DFT results

Q: What does r2SCAN with spin–orbit coupling give for AgAl5Te8 (P-42m) (remark: The undoped crystal's own electrons and holes change the coefficient by 10 μV/K or more up to 10¹⁸ per cm³ at 900 K, and the second set's often at heavier doping and lower temperature too. Those values hang on the gap, and on giving electrons and holes the same relaxation time. r2SCAN usually makes a gap too narrow. HSE06 gives these bands a gap of 1.63 eV)?
A: The S_undoped(600 K) is -269 μV/K.

Q: What does DFT (r2SCAN) give for Mg3RuIr2Sn3 (P-62m)?
A: The electric field gradient (EFG) Vzz at iridium nuclei is 7.33 ×10²¹ V/m², the asymmetry parameter η of the Ir EFG tensor is 0.00, the Ir quadrupolar coupling constant CQ (absolute value) is 145 MHz and the Ir NQR frequency ν_NQR (highest line) is 72.3 MHz.

Q: What does DFT (r2SCAN) give for Sc10Ga3Ge3 (P-62m)?
A: The TCW is 33 K.

Task: estimate the DFT (r2SCAN) result for a neutral Sn vacancy in YAgSn (P63mc) (Sn-rich) (remark: ends as Ag on Sn's site beside a vacancy of Ag).
Answer: ΔM_net 0.0 μ_B

Q: What does r2SCAN with HSE06 band edges give for a F-on-O antisite defect (F(O)) in trigonal yttrium oxide fluoride (in the growth regime where the defect forms most readily)?
A: The formation energy at the VBM for charge state +1 is -4.93 eV.

Q: What does r2SCAN with HSE06 band edges give for Ti replacing Hf (Ti(Hf)) in hafnium(IV) oxide (HfO2) (Pca21) (in the growth regime where the defect forms most readily)?
A: The midgap formation energy is 0.56 eV.

Q: What does r2SCAN+rVV10 give for Ag2AuAsSe4 (I-4)?
A: The electric field gradient (EFG) Vzz at gold nuclei is -3.52 ×10²¹ V/m², the asymmetry parameter η of the Au EFG tensor is 0.00, the Au quadrupolar coupling constant CQ (absolute value) is 46.6 MHz and the Au NQR frequency ν_NQR (highest line) is 23.3 MHz.

Task: estimate the HSE06 with spin–orbit coupling result for electron transport in zinc monosulfide (ZnS) (P3m1).
Answer: Seebeck coefficient at room temperature and a carrier concentration of 1e+18 cm⁻³ -290 μV/K, Seebeck coefficient at room temperature and a carrier concentration of 1e+19 cm⁻³ -118 μV/K and Seebeck coefficient at room temperature and a carrier concentration of 1e+20 cm⁻³ -31 μV/K

Q: What does DFT (r2SCAN) give for the 197Au Mössbauer resonance in YAu2Al (R-3m)?
A: The Au Mössbauer ΔEQ is 1.64 mm/s, the electric field gradient (EFG) Vzz at gold nuclei is 15.4 ×10²¹ V/m² and the asymmetry parameter η of the Au EFG tensor is 0.00.

Q: What does HSE06 with spin–orbit coupling give for CuAsO3 (R-3) (remark: The holes are so heavy that they may hop rather than move in bands, which the calculation assumes)?
A: The S_undoped(600 K) with DOS scattering is -552 μV/K and the S_undoped(900 K) with DOS scattering is -335 μV/K.

Q: What does r2SCAN+U give for CaZnFe(AsO4)2(O2) (P-1)?
A: The max. atomic-sphere spin moment ms is 3.93 μ_B.

Task: estimate the DFT (r2SCAN) result for Y5PtAu4 (P4/mmm).
Answer: electric field gradient (EFG) Vzz at platinum nuclei -1.46 ×10²¹ V/m² and asymmetry parameter η of the Pt EFG tensor 0.00

Task: estimate the r2SCAN+rVV10 with HSE06 band edges result for Nb replacing Sn (Nb(Sn)) in stannic iodate (Sn(IO3)4) (P-1).
Answer: zero-phonon transition energy for hole capture by the q = -1 defect 2.61 eV, E_rel (h⁺ capture at q = -1) 1.35 eV, peak photon energy emitted if hole capture by the -1 charge state is radiative 1.26 eV and PL FWHM (300 K, hole capture, initial charge -1) 0.66 eV

Q: What does DFT (r2SCAN) give for ordered Sr0.5Ca0.5N (C2/m) (calculated at 300 K)?
A: The percentage of lattice thermal conductivity from wave-like tunnelling is 3.

Q: What does HSE06 with spin–orbit coupling give for electron transport in BaCaGaF7 (P2/c)?
A: The Seebeck coefficient at room temperature and a carrier concentration of 1e+18 cm⁻³ is -416 μV/K, the Seebeck coefficient at room temperature and a carrier concentration of 1e+19 cm⁻³ is -225 μV/K and the Seebeck coefficient at room temperature and a carrier concentration of 1e+20 cm⁻³ is -75 μV/K.

Task: estimate the r2SCAN+U result for NiPtIrO6 (P-31c).
Answer: electric field gradient (EFG) Vzz at nickel nuclei 0.21 ×10²¹ V/m², Ni quadrupolar coupling constant CQ (absolute value) 0.826 MHz, Ni NQR frequency ν_NQR (highest line) 0.413 MHz, electric field gradient (EFG) Vzz at iridium nuclei 7.37 ×10²¹ V/m² and asymmetry parameter η of the Ir EFG tensor 0.00

Task: estimate the DFT (r2SCAN) result for the 197Au Mössbauer resonance in Ta2Co2Au (P4/mbm).
Answer: Au Mössbauer ΔEQ 2.45 mm/s, electric field gradient (EFG) Vzz at gold nuclei 23.1 ×10²¹ V/m² and asymmetry parameter η of the Au EFG tensor 0.00

Q: What does DFT (r2SCAN) give for amorphous Bi61Al15Ti13Ge11 oxide (remark: a learned potential made the glass)?
A: The static k value is 27.583.

Task: estimate the r2SCAN with HSE06 band edges result for Co replacing Ba (Co(Ba)) in rock-salt baria (Fm-3m) (remark: further charges may be stable).
Answer: zero-phonon transition energy for hole capture by the q = -1 defect 1.98 eV

Task: estimate the DFT (r2SCAN) result for CaIr2GeSi (I4mm).
Answer: electric field gradient (EFG) Vzz at iridium nuclei -5.44 ×10²¹ V/m² and asymmetry parameter η of the Ir EFG tensor 0.70

Q: What does r2SCAN with HSE06 band edges give for interstitial Nb (Nb(i)) in Sr2NbN3 (C2/c) (in the growth regime where the defect forms most readily)?
A: The midgap formation energy is 2.68 eV.

Task: estimate the r2SCAN+rVV10 result for Rb2PaSnTe4 (P2/m).
Answer: energy above the convex hull 1 meV/atom

Task: estimate the r2SCAN with spin–orbit coupling result for LaCoPO (P4/nmm).
Answer: Co orbital magnetic moment (spin quantization axis along c) 0.015 μ_B

Q: What does HSE06 with spin–orbit coupling give for Ba2Sr2Bi2S (I4/mmm)?
A: The S_undoped(600 K) is -51 μV/K and the S_undoped(900 K) is -46 μV/K.